Computed values

HSE06 run on C interstitial (C_i) near the interface, nitrided SiO₂ on 4H-SiC polar faces, 1.8 Å into the amorphous SiO2 from interface 1, the Si face, (0001), of 4H-SiC against nitrided SiO2, bonded to 1 C + 1 H at charge +2, bonded to 1 C + 2 Si at charge -2 (remark: one site in one model; a metastable level; its rebonding leaves an atom further out short of a bond; the defect moves or rebonds away from this site; not converged with the cell's size; this method missed its lab check) finished: ε(+2/+1) − E_VBM, 4H-SiC = 0.67 eV, E_CBM − ε(+2/+1) in 4H-SiC = 2.46 eV, trap energy ET − EV for the +2/+1 transition, with respect to the a-SiO₂ valence band = 3.22 eV, trap level (+2/+1) below EC of a-SiO₂ = 4.26 eV
HSE06 run on near-interface C_Si defect in Al₂O₃/4H-SiC(0001), Si-face 4H-SiC (0001) with Al₂O₃, interface 1, site 1.0 Å inside the 4H-SiC bonded to 3 C atoms and 1 O atoms (remark: one site in one model; a metastable level; includes a wider rearrangement of the stack; this method missed its lab check) finished: ε(+2/+1) − E_VBM, 4H-SiC = 0.16 eV, E_CBM − ε(+2/+1) in 4H-SiC = 2.98 eV, trap energy ET − EV for the +2/+1 transition, with respect to the a-Al₂O₃ valence band = 1.76 eV, trap level (+2/+1) below EC of a-Al₂O₃ = 3.68 eV